Computed values

According to DFT-r2SCAN, SrCaHfBiO6 (space group Cm) has an average nearest-neighbor distance around Ca (CN = 5) of 2.418 Å and an average nearest-neighbor distance around Sr (CN = 5) of 2.565 Å.